monoclinic hafnium dioxide [#14], Cu(i)-Ba(Hf) associate, charge-state-specific ground-state geometry
functional: HSE06
remark: the supercell may bias an open shell's anisotropy; not checked against measurements
change in formation energy at a hydrostatic volume change of -1.5% (charge 0): 498 meV
change in formation energy at a hydrostatic volume change of +1.5% (charge 0): -520 meV
change in formation energy at +2% biaxial strain in the (001) plane (charge 0): -990 meV
change in formation energy at -1% strain under uniaxial stress along [100] (charge 0): 236 meV
change in formation energy at +1% strain under uniaxial stress along [100] (charge 0): -246 meV

zinc-blende ZnS [#216], V(S)-Ag(Zn) associate, charge-state-specific ground-state geometry
functional: HSE06
remark: not checked against measurements
change in formation energy at a hydrostatic volume change of -1.5% (charge +1, Fermi level at the valence band top): 152 meV
change in formation energy at a hydrostatic volume change of +1.5% (charge +1, Fermi level at the valence band top): -155 meV
change in formation energy at -2% biaxial strain in the (001) plane in the most favourable orientation (charge +1, Fermi level at the valence band top): 197 meV
change in formation energy at +2% biaxial strain in the (001) plane in the most favourable orientation (charge +1, Fermi level at the valence band top): -98 meV
change in formation energy at -1% strain under uniaxial stress along [110] in the most favourable orientation (charge +1, Fermi level at the valence band top): 66 meV
change in formation energy at +1% strain under uniaxial stress along [110] in the most favourable orientation (charge +1, Fermi level at the valence band top): -36 meV